At the PET-OMAD-S (machine-learned potential) level, NbVW2Si2C6 in Cm shows a heat of formation of 0.2 eV/atom.

At the DFT-r2SCAN level, the CsLuTe$_2$(11$\bar{2}$0) surface in No. 194 (film 6.6 angstroms in thickness) shows a theoretical E$_g$ of 1.5 eV.

At the DFT-PBEsol level, a phosphorus atom occupying a sulfur lattice site (next to 1 Hf and 2 Zr) in a sheet of HfZrTaS$_6$ (site fraction 1/18) (remark: doubtful) shows a mean density of states in a window of roughly ±0.4 eV centred on E$_F$ of 0.295 states/eV per atom.

According to PET-MAD-S 1.6 (machine-learned potential), Hf$_2$Pt$_3$Pd in No. 99 has a heat of formation of -1.1 eV/atom.

At the DFT-r2SCAN level, a neutral oxygen vacancy (site 1 of 2) in ordered Mg$_{0.5}$Zn$_{0.5}$O in No. 21 (pure-element reservoirs, 24-atom supercell) shows a formation energy E$_f$ of 5.2 eV.

At the BLYP level, a lutetium atom occupying a tin lattice site in IrSn in No. 164 (site fraction 1/18) (remark: doubtful: it includes the strain energy of another functional's geometry) shows a ΔE$_{sub}$ of -1.4 eV.

At the DFT-PBEsol level, the VGa$_3$(100) surface in No. 139 (film 5.5 angstroms in thickness) shows a mean density of states in a window of roughly ±0.2 eV centred on E$_F$ of 0.678 states/eV per atom and a largest on-site spin moment of 0.787 μB.

At the DFT-PBEsol level, a neutral germanium vacancy in Sc$_4$GeSe$_3$ in No. 139 (pure-element reservoirs, 32-atom supercell) shows a formation energy E$_f$ of 2.6 eV.

At the DFT-r2SCAN level, an yttrium atom occupying a lanthanum lattice site in La$_2$Rh$_2$In in No. 127 (site fraction 1/12) shows a mean density of states in a window of roughly ±0.4 eV centred on E$_F$ of 0.600 states/eV per atom.

According to HISS, FrRuF6 in R-3m has a net magnetization of 0.4 μB/atom.

At the PET-OMat-S+D3(BJ) (machine-learned potential) level, a neutral niobium self-interstitial in Li$_7$NbO$_6$ in No. 146 (pure-element reservoirs, 28-atom supercell) shows a formation energy E$_f$ of 2.8 eV.

At the DFT-PBEsol level, the (11-20) surface of MgPb3S4 in R-3m (8.1 Å film) shows a surface energy σ of 0.4 J/m^2.

At the DFT-r2SCAN level, a nickel atom occupying a cobalt lattice site in Sc$_3$CoPd$_2$ in No. 123 (site fraction 1/4) shows a mean density of states in a window of roughly ±0.4 eV centred on E$_F$ of 0.581 states/eV per atom, a spin polarization near the Fermi level of 2.73 % and a largest on-site spin moment of 1.451 μB.

According to DFT-r2SCAN, a gold atom occupying a rhodium lattice site (next to 5 Rh and 7 Ru) in Ru$_5$Rh$_7$ in No. 10 (site fraction 1/14) has a mean density of states in a window of roughly ±0.4 eV centred on E$_F$ of 1.043 states/eV per atom.

According to DFT-r2SCAN, a hafnium atom occupying a gallium lattice site in hexagonal YGaO$_3$ in No. 185 (site fraction 1/6) has a unit cell dimension a of 6.113 Å, a c of 11.77 Å, an average bond length at the dopant site (5 nearest neighbors) of 2.031 Å and a volumetric strain based on volume per atom of 3.282 %.

At the DFT-PBEsol level, N substituting for O (site 3 of 7) in K2Mo2O7 in P-1 (1 in 28) (remark: doubtful) shows a theoretical max. energy gap near E$_F$ of 1.940 eV.